DFT results

Q: What does transition-state theory on rev-vdW-DF2//r²SCAN+rVV10 give for the reaction O-[C5H13O2Si]* + Hf(MeCp)2Me(OMe) → O-Hf(MeCp)2(OMe)* + [C5H13O2Si]Me* (Hf(MeCp)2Me(OMe) = methoxo(methyl)bis(methylcyclopentadienyl)hafnium) at a full inhibitor layer of trimethoxy(propyl)silane (bound by Si(nPr)(OMe)3 + H* → SiC5H13O2* + CH4O; 2.5 per nm²), less one molecule per cell, on amorphous HfO2 with 6.7 OH per nm² (1.19 nm² cell, gas at 10 Pa) (remark: not checked against measurements; a spectator ligand has slipped on or left its metal; an unconfirmed saddle; one patch of a glass that a learned potential made; the product can fall back, so it assumes a further step that takes 1 s; with estimated vibrations)?
A: The log10 of the net rate per site in s⁻¹ at 150 °C, ignoring competing reactions is -21.1, the log10 of the net rate per site in s⁻¹ at 250 °C, ignoring competing reactions is -20.3 and the log10 of the net rate per site in s⁻¹ at 350 °C, ignoring competing reactions is -19.8.

Task: estimate the B2GP-PLYP-D3(BJ)//ωB97X-D3(BJ) result for the gas-phase dissociative ionization e⁻ + NsBu2 → CH3CH2CHNCH(CH3)CH2CH3⁺ + CH3 + 2 e⁻ (parent molecule: di-sec-butylaminyl radical) (remark: not checked against measurements).
Answer: thermochemical threshold at 0 K 9.07 eV

Q: What does PBEsol with a finer k-mesh on r²SCAN+rVV10 geometries give for a wurtzite Al₀.₆₇Sc₀.₃₃N(0001) thin-film capacitor with its top and bottom Pt(111) electrodes shorted together (8 cation planes thick, ordered alloy with zigzag chains of the rarer cation, fcc Pt strained to fit the film, abrupt single-domain model, with Al in place of all the outermost cations at its top interface, polarized away from the top interface) (remark: the same calculation in HSE06 missed its lab check)?
A: The n-type SBH (polarization away from the interface) is 1.62 eV, the electron Schottky barrier height with polarization pointing toward the interface is 1.82 eV, the hole barrier height for polarization directed away from the interface is 1.21 eV and the hole injection barrier at the electrode to which the polarization points is 1.00 eV.

Q: What does PBEsol give for the band of the O-H stretch of OH bonded to Si (2 modes per cell) at the reacting site before the step O-H* + Si(nPr)Cl3 → O-SiCl3* + C3H8 on α-cristobalite SiO2(101) with 4.9 single silanols per nm² (1.6 nm² cell) (remark: not checked against measurements; rough, from few k-points)?
A: The integrated IR absorption intensity per cell, summed over both in-plane polarisations is 800 km/mol.

Q: What does r2SCAN give for a Ga atom (neighbours O at 1.81 and 1.89 Å; H at 1.58 and 1.62 Å; nearest metal Ga at 3.03 Å; 1.58 Å from the defect) at an O vacancy holding two H (charge 0; as two H on metals; the missing O was bonded to 2 In, 1 Ga and 1 Zn; nearest metals In at 1.8 Å, Ga at 2.1 Å, Zn at 2.4 Å, In at 2.4 Å and In at 3.4 Å) in amorphous oxide with a metal composition of In:Ga:Zn = 2:3:1 (remark: such values missed their lab check; a learned potential made the glass)?
A: The nuclear quadrupole coupling constant C_Q of ⁷¹Ga is 16.3 MHz and the EFG tensor asymmetry is 0.36.

Task: estimate the r2SCAN result for nitrogen at an interstitial site (Nᵢ) in AlNi (space group Pm3̄m) (energetically preferred site, N with 2 Ni and 4 Al neighbors, NH₃ as the N source, H₂ released) (remark: not checked against measurements).
Answer: solution energy without ZPE correction 2.50 eV and heat of solution with zero-point correction 2.08 eV

Q: What does B3LYP-D4/C-PCM with no outer waters give for [Pd(H₂O)₄]²⁺ in aqueous solution (square planar, spin multiplicity 1)?
A: The Pd–O(H2O) bond length is 2.039 angstrom.

Q: What does r²SCAN+rVV10//rev-vdW-DF2 give for O-precovered Ru(0001) (9.8 O per nm²) with adsorbed CN (A = 1.02 nm²) (remark: the same calculation in rev-vdW-DF2 missed its lab check on clean surfaces)?
A: The E_form (ref. CH₄(g), NH₃(g), H₂(g)) is 2.89 eV and the shift in adsorption energy vs. the clean surface (positive if weaker) is 1.08 eV.

Q: What does B3LYP-D4/C-PCM with no outer waters give for [Au(C₂H₃O₂)(H₂O)] in aqueous solution (linear, singlet, ligand bound by 1 carboxyl O; ligand, in any protonation state: acetate)?
A: The highest harmonic vibrational frequency is 3778 cm⁻¹.

Task: estimate the r²SCAN+rVV10 result for a freestanding (110)-oriented tetragonal ZrO₂ (P42/nmc) thin film with a thickness of 6 cation layers (NH₃ adsorbed on both surfaces at 2 per 26 Å² each, indexed to lattice parameters 3.6, 3.6 and 5.2 Å) (remark: not checked against measurements; it may have no barrier to the lower form; only metastable).
Answer: CN_eff (cation layer 1 from the surface, two-face average) 6.6, CN_eff (cation layer 2 from the surface, two-face average) 6.4 and CN_eff (cation layer 3 from the surface, two-face average) 6.7

Task: estimate the B3LYP-D4/C-PCM with no outer waters result for [CrCl₂(OH)(H₂O)₃] in aqueous solution (octahedral structure, 2S + 1 = 4).
Answer: Cr-Cl distance 2.353 angstrom, bond distance between chromium and the hydroxyl oxygen 1.878 angstrom, shortest bond distance between chromium and an aqua ligand 2.054 angstrom and length of the longest chromium–water bond 2.113 angstrom

Q: What does r²SCAN+rVV10 give for Ca-doped wurtzite ZnO with Ca on 16.7% of cation sites (stress-free, Zn₄₀Ca₈O₄₈ SQS supercell, one configuration)?
A: The cell volume normalized per cation site is 24.86 Å³, the ratio of lattice constants c/a is 1.572 and the mean internal coordinate u is 0.3876.

Q: What does PBE0-D3(BJ) on r²SCAN+rVV10 geometries give for the reaction Si-H + HF → Si-F + H2 of one molecule with one Si-H bond in Si₅₂N₅₆H₁₆ model of Si-rich a-SiN:H with 13% hydrogen content (bond with the minimum transition-state energy among those sampled) (remark: barely checked against measurements; the glass is a bond-switching model; probably about 0.2 eV too low, to judge by coupled cluster on molecules)?
A: The E_a (from the molecule's lowest state next to the bond) is 1.21 eV.

Q: What does r²SCAN with half a core hole give for an O atom (of a hydroxyl; neighbours In at 2.18 Å (which has 5 O), In at 2.19 Å (5 O); H at 0.982 Å; 0.98 Å from the defect) at interstitial H (charge +1; as a hydroxyl; nearest metals In at 2.6 Å, In at 2.6 Å, In at 3.0 Å, In at 3.1 Å and In at 3.2 Å) in amorphous In-Ga-Zn oxide (In:Ga:Zn = 10:1:1) (1 eV broadening, energy scale calibrated to ZnO's measured peak) (remark: such values missed their lab check; a learned potential made the glass; includes a lasting rearrangement of the glass)?
A: The O K-edge absorption onset at a cross section of 0.25 Mb is 532.83 eV, the E_centroid (O K-edge XAS, 528–548 eV) is 539.78 eV, the location of the 1st of 3 maxima in the O K-edge absorption cross-section is 534.5 eV, the O K-edge NEXAFS peak energy (2nd peak out of 3) is 537.1 eV and the O K-edge absorption peak energy (3rd of 3 peaks) is 539.7 eV.

Q: What does r2SCAN give for an H atom (neighbours Ga at 1.57 Å (which has 4 O); nearest O at 2.39 and 2.56 Å) at interstitial H (charge -1; as H on metal; nearest metals Ga at 1.6 Å, In at 2.5 Å, In at 2.8 Å, In at 3.1 Å and Ga at 3.2 Å) in non-crystalline InGaZnO₄ (remark: such values missed their lab check, which had only other elements; a learned potential made the glass; usually not the lowest form at this charge)?
A: The ²H quadrupolar coupling constant (C_Q) is 0.071 MHz and the EFG tensor asymmetry is 0.02.

Task: estimate the RPBE + Boltzmann transport with electron-phonon scattering result for LuSi (space group Cmcm) (unit cell chosen so that c < a < b) (remark: the same calculation in r2SCAN missed its lab check on Hall coefficients for a constant mean free path; so anisotropic that a polycrystal's value can lie far from the mean).
Answer: initial slope dρ_H/dB of the ordinary Hall resistivity for B ∥ a at 295 K (negative if electron-like) 0.614 ×10⁻¹⁰ m³/C, ordinary low-field Hall coefficient R_H for B ∥ b at 295 K (negative for electrons) 2.21 ×10⁻¹⁰ m³/C, ordinary weak-field Hall coefficient at 295 K with the field along the c axis (negative for electron-like carriers) 7.00 ×10⁻¹⁰ m³/C, orientation-averaged normal Hall coefficient at 295 K (low field, negative for n-type conduction) 3.27 ×10⁻¹⁰ m³/C and phonon-limited Hall mobility at 295 K from direction-averaged transport coefficients 16 cm² V⁻¹ s⁻¹

Task: estimate the rev-vdW-DF2 result for the elementary step MoO(NH)(OH)Cl* → Mo(NH)(OH)Cl* + O* on β-Mo₂N(001) (Mo/N termination) (remark: the program warned about an electronic state).
Answer: breaking Mo-O bond distance at the TS 3.68 angstrom, TS imaginary mode frequency with a frozen slab (absolute value) 80 cm⁻¹, Q_ads^TS (Bader, net) -1.59 e and zero-point energy contribution to the forward activation barrier -0.03 eV

Task: estimate the r²SCAN + transition-state theory with r²SCAN vibrations result for NbSi₂ (space group P6₂22) (ideal stoichiometry) (remark: this method missed its lab check on diffusion in compounds; a lower path may exist).
Answer: local Arrhenius slope −k_B ∂ln D/∂(1/T) at 300 °C for net-transport, non-tracer D of Nb within the basal plane 6.75 eV, common logarithm of the basal-plane net-transport diffusivity (not the tracer value) of niobium in cm²/s at 100 °C -90.8, common logarithm of the basal-plane net-transport diffusivity (not the tracer value) of niobium in cm²/s at 300 °C -59.0, common logarithm of the basal-plane net-transport diffusivity (not the tracer value) of niobium in cm²/s at 400 °C -50.2, in-plane (basal) D_0 for net mass transport of Nb, non-tracer 2 cm²/s and basal-plane activation volume ΔV* of the net-transport diffusion coefficient of Nb (not the tracer coefficient) 1.16 atomic volumes

Q: What does LDA give for orthorhombic antipolar Hf₀.₅Zr₀.₅O₂ (space group No. 61, Pbca) containing gadolinium on 6.25% of its cation sites and charge-balancing oxygen vacancies on 1.56% of its O sites (ε_xx = ε_yy = -2% referred to the polar phase's (001) plane, this phase's own lowest-energy orientation, one SQS realization, Hf₁₅Zr₁₅Gd₂O₆₃) (remark: not checked against measurements)?
A: The shortest pseudocubic lattice parameter is 4.915 angstrom, the b_pc (a_pc ≤ b_pc ≤ c_pc) is 5.109 angstrom and the longest pseudocubic lattice parameter is 5.220 angstrom.

Q: What does r2SCAN give for tetragonal (P42/nmc) ZrO2 with Gd on 3.12% of the cation sites, Sc on 3.12% of the cation sites and compensating vacancies on 1.56% of the O sites (stress-free, one quasi-random Zr30GdScO63 cell) (remark: the same calculation in r2SCAN+rVV10 missed its lab check)?
A: The mean static dielectric constant at fixed strain is 51.5, the lowest principal static κ at fixed strain is 19.5, the intermediate principal component of the static permittivity tensor (clamped) is 65.2 and the largest principal static ε_r at constant strain is 69.8.

Task: estimate the HSE06 on r²SCAN+rVV10 geometries result for Lu-doped wurtzite AlN with Lu on 33.3% of cation sites ((0001) film under +2% biaxial strain, one quasirandom Al₃₂Lu₁₆N₄₈ supercell, lowest of the unconstrained polarization-reversal paths found, 48 f.u. reversed).
Answer: calculated E_g (at the transition state) 3.67 eV

Q: What does PBEsol on r²SCAN geometries give for interstitial Pt in amorphous Pd₇₈Cu₆Si₁₆ (geometry-optimized from the largest cavities, site average) (remark: not checked against measurements; a learned potential made the glass)?
A: The formation energy in the Pt-rich limit (bulk Pt reference) is 0.34 eV.

Q: What does PBEsol ΔSCF on r²SCAN+rVV10 geometries give for a surface Al atom (bonded to 6 Ru and 3 Al, and to Ru of the adsorbate; 0.1 Å above the adsorbate-free surface's top heavy atom) beside intact adsorbed Ru(EtCp)2 on bare RuAl (110) substrate (adsorbate coverage of 1.00 per nm²) (remark: its lab check passed, but had no case like this; partly dissociated, with a bond stretched by over 18%; its calibration, in a metal, may not carry over; at best metastable, as a reacted form is lower)?
A: The Al 2p3/2 binding energy (referenced to the Fermi level, calibrated to one measured line) is 71.97 eV.

Task: estimate the transition-state theory on ωB97M-V//r²SCAN+rVV10 result for tricarbonyl(trimethylenemethane)ruthenium adsorbed on a full inhibitor layer of butanal (bound by butanal → C4H8O*; 0.9 per nm²) on a-Si₃N₄ with an areal density of 4.3 per nm² for NH₂ and 4.3 per nm² for NH (10 Pa gas pressure, 1.16 nm² cell) (remark: not checked against measurements; one patch of a glass that a learned potential made; the slab has a lower form; with estimated vibrations).
Answer: log10(equilibrium coverage) of the molecularly adsorbed species at 250 °C, as a fraction of sites and with reactions neglected -6.4

Q: What does r2SCAN give for B on N's site next to interstitial H in h-BN (space group P63/mmc) (at the measured lattice, charge +1, Cs symmetry, local vibrational mode: the 2nd highest of 2, mainly a stretch of B-H)?
A: The harmonic wavenumber is 1920 cm⁻¹, the ω_harm (96-site cell, 1 k-point) is 1910 cm⁻¹ and the mode frequency in the harmonic approximation with boron-10 substituted for one boron-11 atom 1.30 Å from the defect's hydrogen is 1926 cm⁻¹.

Q: What does transition-state theory on optB88-vdW//r²SCAN+rVV10 give for HfCl4 adsorbed on a full inhibitor layer of (dimethylamino)dimethyl(octyl)silane (bound by SiMe2(nOct)(NMe2) → SiC12H28N* + ½ H2; 1.3 per nm²), less one molecule per cell, on bare Cu(111) surface (supercell area of 1.48 nm²) (remark: not checked against measurements; with estimated vibrations)?
A: The E_a(molecular desorption, 250 °C) in the Arrhenius rate law is 1.30 eV, the 150 °C rate constant for desorption as the intact molecule, as log10(k/s⁻¹) is 1.4, the 250 °C rate constant for desorption as the intact molecule, as log10(k/s⁻¹) is 4.3 and the 350 °C rate constant for desorption as the intact molecule, as log10(k/s⁻¹) is 6.3.

Task: estimate the ωB97M-V//ωB97X-D3(BJ) result for gaseous CHBr2 (name: dibromomethyl radical).
Answer: change in cation energy upon geometry optimization from the neutral structure -0.30 eV and ΔE_relax (anion, neutral geometry → anion geometry) -1.02 eV

Task: estimate the r²SCAN+rVV10 result for NH3 adsorbed on TiN(111), with a full layer of O in the places of the next N, and H on one O in three (coverage 1.08 per nm², intact) (remark: an idealized termination).
Answer: shortest O-H···N hydrogen bond length, from surface H to acceptor N 1.57 angstrom and maximum change in N–H bond length upon adsorption 0.003 angstrom

Task: estimate the optB88-vdW//rev-vdW-DF2 result for H–P bond cleavage in adsorbed PH on Mo(110), leaving H* and P* (remark: the same calculation in rev-vdW-DF2 missed its lab check).
Answer: activation barrier relative to the adsorbed reactant 0.17 eV

Q: What does transition-state theory on rev-vdW-DF2//r²SCAN+rVV10 give for the reaction SiHCl3(g) → SiHCl2* + Cl* (dissociative adsorption; the two halves go to the two atoms of one dimer) at whichever two nearby dimer atoms give the lowest path (bare Si and bare Si) on clean Si(001)-2×1, calculated in a cell of four dimers (1.18 nm² cell) (remark: r2SCAN+rVV10 missed its lab check on barriers)?
A: The log10 of the surface reaction rate constant in s⁻¹, starting from the adsorbed state, at 800 °C is 11.1 and the log10 of the surface reaction rate constant in s⁻¹, starting from the adsorbed state, at 1000 °C is 11.2.

Q: What does r²SCAN+rVV10 give for atomic O adsorbed on GaN(0001), with H on three in four of the top Ga atoms (0.95 adsorbates per nm²) (remark: the slab has an unscreened polarization field; at best metastable, as a reacted form is lower in r2SCAN+rVV10; a bond of the surface opens)?
A: The Q_Bader(adsorbate), net is -0.83 e, the adsorbate-induced shift of the vacuum level is 0.12 eV and the magnitude of the net Hirshfeld spin moment on the adsorbate is 0.00 μB.

Task: estimate the HSE06 on r²SCAN+rVV10 geometries result for Ba-doped polar orthorhombic ZrO₂ (Pca2₁) with Ba on 3.12% of cation sites and charge-compensating vacancies on 1.56% of O sites (Zr₃₁BaO₆₃ SQS (one configuration), (001) film strained biaxially by +3%, collective polarization reversal, anions crossing the cation planes, Pbcm-mediated) (remark: not checked against measurements).
Answer: ferroelectric switching energy barrier 188.4 meV per formula unit